[PBEsol] bismuth copper oxytelluride (P4/nmm): density ρ = 9.09 g cm⁻³, formation energy with respect to competing phases = 27 meV per atom, DOS at EF = 0.07 per eV per atom
[PBEsol] HfZrN₂ (P4/mmm): density ρ = 10.66 g cm⁻³, formation energy with respect to competing phases = 37 meV per atom, DOS at EF = 0.32 per eV per atom
[r2SCAN] titanium(II) telluride (P6₃/mmc): density ρ = 6.29 g cm⁻³, formation energy with respect to competing phases = 57 meV per atom, cohesive energy (E_coh) = 4.24 eV atom⁻¹, DOS at EF = 0.48 per eV per atom
[r2SCAN] AgCuAl₂Te₄ (I4̄): density ρ = 5.26 g cm⁻³, formation energy with respect to competing phases = 7 meV per atom, cohesive energy (E_coh) = 3.30 eV atom⁻¹